At the HSE level, NiAs-type MgS shows a crystallographic density Dx of 2.658 g/cm3, a mean nearest-neighbour (NN) spacing of 2.602 Å, a lattice parameter a of 3.640 Å, a cell length c of 6.138 Å and a d_min(Mg–any atom) of 2.602 Å. Experimentally, MgS (NaCl type, Fm-3m) has a density of 2.66 g/cm³. At the HSE level, InGa3Al4Sb8 (R3m) shows a crystallographic density Dx of 4.885 g/cm3, a mean nearest-neighbour (NN) spacing of 2.673 Å, a lattice parameter a of 4.388 Å, a cell length c of 85.99 Å and an avg. NN distance at the Sb site (4 neighbors) of 2.688 Å. According to GGA-PBEsol, Ba2Mg3Sb2O2 (I4/mmm) has a crystallographic density Dx of 5.166 g/cm3, a mean nearest-neighbour (NN) spacing of 2.601 Å, a lattice parameter a of 4.380 Å, a cell length c of 20.89 Å and an average first-shell bond length around the Mg site of 2.810 Å. At the r²SCAN level, MgHf4N5 (Immm) shows a crystallographic density Dx of 11.81 g/cm3, a mean nearest-neighbour (NN) spacing of 2.240 Å, a lattice parameter a of 3.186 Å, a lattice parameter b of 4.484 Å, a cell length c of 15.91 Å and an avg. NN distance at the Hf site (6 neighbors) of 2.249 Å. According to r²SCAN, Ag5Pd5Sn2 (Pmm2) (Pmm2 order with 17% unlike pairs) has a crystallographic density Dx of 10.68 g/cm3, a mean nearest-neighbour (NN) spacing of 2.787 Å, a lattice parameter a of 4.124 Å, a lattice parameter b of 4.143 Å and a cell length c of 11.91 Å. At the r²SCAN level, Ba2ScBiNb2O9 (Cmmm) shows a crystallographic density Dx of 6.839 g/cm3, a mean nearest-neighbour (NN) spacing of 2.171 Å, a lattice parameter a of 5.748 Å, a lattice parameter b of 17.70 Å, a cell length c of 4.098 Å and an avg. NN distance at the Nb site (6 neighbors) of 2.021 Å. According to HSE, PbHgSe2 (Pmc21) has a crystallographic density Dx of 6.936 g/cm3, a mean nearest-neighbour (NN) spacing of 2.716 Å, a lattice parameter a of 4.354 Å, a lattice parameter b of 9.214 Å and an avg. NN distance at the Hg site (4 neighbors) of 2.687 Å. At the r²SCAN level, SnMg3O4 (R-3m) shows a crystallographic density Dx of 4.935 g/cm3, a mean nearest-neighbour (NN) spacing of 2.163 Å, a lattice parameter a of 3.058 Å, a cell length c of 31.86 Å and an avg. NN distance at the Sn site (6 neighbors) of 2.502 Å. According to HSE, LiCdBN2 (I-4m2) has a crystallographic density Dx of 3.570 g/cm3, a mean nearest-neighbour (NN) spacing of 1.689 Å, a lattice parameter a of 4.010 Å, a cell length c of 9.150 Å and an avg. NN distance at the Cd site (4 neighbors) of 2.220 Å. At the GGA-PBEsol level, Fe7Pt2Co5 (P4/mmm) shows a crystallographic density Dx of 10.84 g/cm3, a mean nearest-neighbour (NN) spacing of 2.457 Å, a lattice parameter a of 2.736 Å, a cell length c of 22.01 Å and an avg. NN distance at the Co site (12 neighbors) of 2.532 Å. According to rev-vdW-DF2, Hf3PtSe8 (P-1) (P-1 order) has a crystallographic density Dx of 7.816 g/cm3, a mean nearest-neighbour (NN) spacing of 2.609 Å, a lattice parameter a of 7.197 Å, a lattice parameter b of 7.362 Å and a cell length c of 11.50 Å. According to rVV10, WSnS2Se2 (P-3m1) has a crystallographic density Dx of 6.443 g/cm3, a mean nearest-neighbour (NN) spacing of 2.601 Å, a lattice parameter a of 3.598 Å, a cell length c of 12.06 Å and an avg. NN distance at the W site (6 neighbors) of 2.614 Å. According to r²SCAN, La2NiHgO6 (R-3) has a crystallographic density Dx of 8.035 g/cm3, a mean nearest-neighbour (NN) spacing of 2.032 Å, a lattice parameter a of 5.855 Å, a cell length c of 13.22 Å and an avg. NN distance at the Hg site (6 neighbors) of 2.303 Å. At the r²SCAN level, MnSTe (F-43m) shows a crystallographic density Dx of 6.147 g/cm3, a mean nearest-neighbour (NN) spacing of 2.355 Å, a lattice parameter a of 9.752 Å and an avg. NN distance at the Mn site (3 neighbors) of 2.176 Å. According to GGA-PBEsol, Ba3SrFe2S9 (P3m1) (remark: not the ground state) has a crystallographic density Dx of 4.251 g/cm3, a mean nearest-neighbour (NN) spacing of 2.466 Å, a lattice parameter a of 6.511 Å, a cell length c of 9.576 Å and an average first-shell bond length around the S site of 2.298 Å. At the GGA-PBEsol level, ErRu2GaC (Cmcm) shows a crystallographic density Dx of 9.792 g/cm3, a mean nearest-neighbour (NN) spacing of 2.143 Å, a lattice parameter a of 3.886 Å, a lattice parameter b of 10.90 Å, a cell length c of 7.227 Å and an avg. NN distance at the Er site (4 neighbors) of 2.700 Å. At the GGA-PBEsol level, YTaN2O (Ima2) shows a crystallographic density Dx of 8.530 g/cm3, a mean nearest-neighbour (NN) spacing of 2.072 Å, a lattice parameter a of 7.769 Å, a lattice parameter b of 5.582 Å, a cell length c of 5.635 Å and a d_min(Ta–any atom) of 2.006 Å. At the r²SCAN level, K2LiScBr6 (P4/mcc) shows a crystallographic density Dx of 3.389 g/cm3, a mean nearest-neighbour (NN) spacing of 2.796 Å, a lattice parameter a of 7.408 Å and a cell length c of 10.88 Å. At the r²SCAN level, Sc6Sn2N (P-3m1) shows a crystallographic density Dx of 4.771 g/cm3, a mean nearest-neighbour (NN) spacing of 2.421 Å, a lattice parameter a of 6.344 Å, a cell length c of 5.204 Å and an avg. NN distance at the N site (6 neighbors) of 2.206 Å. According to HSE, Pb2GeSe4 (P2_1/m) has a crystallographic density Dx of 6.625 g/cm3, a mean nearest-neighbour (NN) spacing of 2.517 Å, a lattice parameter a of 7.124 Å, a lattice parameter b of 6.933 Å, a cell length c of 8.546 Å and a β (conventional cell) of 107.5 °. In the lab, Pb2GeSe4 (α, monoclinic) shows a density of 6.74 g/cm³ (X-ray density). According to r²SCAN, Hf4GaO8 (F-43m) (-0.5% biaxial strain in the (001) plane) has a crystallographic density Dx of 7.793 g/cm3, a mean nearest-neighbour (NN) spacing of 2.134 Å, a smallest first-neighbour distance of oxygen of 2.109 Å, a longest O–neighbour distance in the first coordination sphere of 2.335 Å and a strain perpendicular to the (001) plane of 0.657 %. At the GGA-PBEsol level, KUF6 (R-3) shows a crystallographic density Dx of 4.826 g/cm3, a mean nearest-neighbour (NN) spacing of 2.172 Å, a lattice parameter a of 7.652 Å, a cell length c of 7.963 Å and an avg. NN distance at the K site (12 neighbors) of 3.025 Å. According to GGA-PBEsol, Zr2NbRh2 (Immm) has a crystallographic density Dx of 8.669 g/cm3, a mean nearest-neighbour (NN) spacing of 2.645 Å, a lattice parameter a of 4.047 Å, a lattice parameter b of 5.537 Å, a cell length c of 8.226 Å and an avg. NN distance at the Rh site (3 neighbors) of 2.533 Å. At the r²SCAN+D3(BJ) level, GeSn3S6Te2 (P3m1) shows a crystallographic density Dx of 4.997 g/cm3, a mean nearest-neighbour (NN) spacing of 2.609 Å, a lattice parameter a of 3.693 Å, a cell length c of 24.65 Å and an avg. NN distance at the Ge site (3 neighbors) of 2.496 Å. At the HSE06+D3 level, CTe14 (R-3m) shows a crystallographic density Dx of 4.811 g/cm3, a mean nearest-neighbour (NN) spacing of 2.564 Å, a lattice parameter a of 12.67 Å, a cell length c of 13.40 Å and an average first-shell bond length around the Te site of 2.667 Å. According to r²SCAN, face-centered cubic Ir (-1.5% biaxial strain in the (110) plane) has a crystallographic density Dx of 22.80 g/cm3, a mean nearest-neighbour (NN) spacing of 2.683 Å, a smallest first-neighbour distance of iridium of 2.683 Å, a longest Ir–neighbour distance in the first coordination sphere of 2.750 Å and a strain perpendicular to the (110) plane of 0.955 %. As measured, unstrained Ir (Fm-3m) has a density of 22.4 g/cm³ (from specific gravity). At the rVV10 level, TaTe2 (R-3m) shows a crystallographic density Dx of 8.525 g/cm3, a mean nearest-neighbour (NN) spacing of 2.833 Å, a lattice parameter a of 3.741 Å, a cell length c of 42.07 Å and an avg. NN distance at the Te site (3 neighbors) of 2.834 Å. Measurements on TaTe2 (monoclinic, C2/m) find a density of 9.4 g/cm³ (298 K). At the GGA-PBEsol level, Ag6Pd2Sn3Sb (Pmm2) shows a crystallographic density Dx of 8.734 g/cm3, a mean nearest-neighbour (NN) spacing of 2.775 Å, a lattice parameter a of 4.621 Å, a lattice parameter b of 5.603 Å, a cell length c of 9.824 Å and an avg. NN distance at the Ag site (10 neighbors) of 2.822 Å. According to r²SCAN, Ta12CoRh3 (Fm-3) has a crystallographic density Dx of 15.68 g/cm3, a mean nearest-neighbour (NN) spacing of 2.632 Å, a lattice parameter a of 10.24 Å and an avg. NN distance at the Co site (12 neighbors) of 2.840 Å. According to r²SCAN, Y4BiTe3 (Pmmm) has a crystallographic density Dx of 6.583 g/cm3 and a mean nearest-neighbour (NN) spacing of 3.100 Å. At the r²SCAN+D3(BJ) level, V2MoSe6 (P1) (Cm order) shows a crystallographic density Dx of 6.122 g/cm3 and a mean nearest-neighbour (NN) spacing of 2.446 Å. According to r²SCAN, SnMnCrO6 (P312) has a crystallographic density Dx of 5.835 g/cm3, a mean nearest-neighbour (NN) spacing of 1.909 Å, a lattice parameter a of 4.889 Å, a cell length c of 4.421 Å and an avg. NN distance at the Sn site (6 neighbors) of 2.083 Å.